We ran DFT (r2SCAN) on Ga1 Hf2 O6 Rb1 (P4/mmm, #123) ((110) plane strained biaxially by +3%) and found that its volume is 15.0 Å³ per atom.
When Ge4 Se5 Sn1 (C2/m, #12) (+0.5% [100] uniaxial strain) is calculated with DFT-PBEsol, the volume is 22.4 Å³ per atom.
When Pb2 Se1 Te1 (Fd-3m, #227) is calculated with PET-OMAD-S (machine-learned potential), the volume is 30.9 Å³ per atom.
We ran PET-OMat-S (machine-learned potential) on Mn1 Ni1 Zn6 (I4/mmm, #139) (pressurized to 3 GPa) (remark: doubtful) and found that its volume is 12.8 Å³ per atom.